Calculated properties

SiO2 [P6422], -0.8% biaxial strain in the (0001) plane by PET-MAD-S 1.6 (machine-learned potential) → lowest optical phonon at the zone centre (negative if imaginary) -88.16 cm⁻¹
monoclinic As2Pt [C2/c, No. 15], cell parameters taken from NiAs2 by PET-OMat-S (machine-learned potential) → lowest optical phonon at the zone centre (negative if imaginary) 51.30 cm⁻¹
trigonal AlAs3GaIn [P3m1, No. 156], uniaxially strained by +0.75% along [11-20] by PBE → lowest optical phonon at the zone centre (negative if imaginary) 44.84 cm⁻¹
monoclinic HgSTe5Zn5 [Cm, No. 8] by Stillinger-Weber (force field) → lowest optical phonon at the zone centre (negative if imaginary) 44.76 cm⁻¹
cubic AlIn3Sb4 [P-43m, No. 215] by WC → lowest optical phonon at the zone centre (negative if imaginary) 37.18 cm⁻¹
CaSrTi2O6 [Amm2] by rigid-ion Morse (force field) (remark: doubtful) → lowest optical phonon at the zone centre (negative if imaginary) 107.5 cm⁻¹
SiGe [Cm] by PBE → lowest optical phonon at the zone centre (negative if imaginary) 60.88 cm⁻¹
monoclinic GePdPtSi [Pm, No. 6] by PET-OMAD-S (machine-learned potential) → lowest optical phonon at the zone centre (negative if imaginary) 58.60 cm⁻¹
BaMoSb2 [I4/mmm] by MACE-MPA-0 (machine-learned potential) → lowest optical phonon at the zone centre (negative if imaginary) -125.7 cm⁻¹
rhombohedral GeSi7 [R3m, No. 160], cell parameters taken from SnSi7 by r2SCAN → lowest optical phonon at the zone centre (negative if imaginary) 84.85 cm⁻¹
rhombohedral InSe by r²SCAN+rVV10 → lowest optical phonon at the zone centre (negative if imaginary) 40.42 cm⁻¹
tetragonal CaO6SrZr2 [P4/mmm, No. 123] by rigid-ion Morse (force field) → lowest optical phonon at the zone centre (negative if imaginary) -84.71 cm⁻¹
rhombohedral C7Nb3Ta2V2 [R3m, No. 160] by PET-OMat-S (machine-learned potential) → lowest optical phonon at the zone centre (negative if imaginary) 67.15 cm⁻¹
rhombohedral O3SnZn [R32, No. 155] by r2SCAN → lowest optical phonon at the zone centre (negative if imaginary) 96.11 cm⁻¹
Ti4S7Se [R3m] by PET-OMAD-S (machine-learned potential) → lowest optical phonon at the zone centre (negative if imaginary) 96.42 cm⁻¹
Mg2ZnO3 [P-3m1], +0.8% uniaxial strain along [0001] by r²SCAN+D4 → lowest optical phonon at the zone centre (negative if imaginary) 140.5 cm⁻¹, mean electronic relative permittivity 3.453, long-wavelength refractive index (mean over directions) 1.858, birefringence (extraordinary less ordinary index) -0.012
2H-Ge by AM05 → lowest optical phonon at the zone centre (negative if imaginary) 50.20 cm⁻¹
monoclinic AlGa2O6Sc [Cm, No. 8] by SevenNet-0 (machine-learned potential) → lowest optical phonon at the zone centre (negative if imaginary) 103.3 cm⁻¹
hcp Ir [P63/mmc], -2% biaxial strain in the (0001) plane by PET-MAD-S 1.6 (machine-learned potential) → lowest optical phonon at the zone centre (negative if imaginary) 100.4 cm⁻¹
rhombohedral SbScSe2Te [R3m, No. 160] by PET-OMat-S+D3(BJ) (machine-learned potential) → lowest optical phonon at the zone centre (negative if imaginary) 48.54 cm⁻¹
trigonal GaN2Sc [P3m1, No. 156], cell parameters taken from ScInN2 by PBEsol → lowest optical phonon at the zone centre (negative if imaginary) 147.2 cm⁻¹, mean electronic relative permittivity 7.277
trigonal CNNbTa [P3m1, No. 156], (10-10) in-plane biaxial strain of -2.4% by PET-MAD-S 1.6 (machine-learned potential) → lowest optical phonon at the zone centre (negative if imaginary) 108.2 cm⁻¹
orthorhombic AlAs2In3P2 [Pmm2, No. 25] by r2SCAN → lowest optical phonon at the zone centre (negative if imaginary) 55.91 cm⁻¹
orthorhombic O8Si3Sn [Fmm2, No. 42] by SevenNet-0 (machine-learned potential) → lowest optical phonon at the zone centre (negative if imaginary) -129.2 cm⁻¹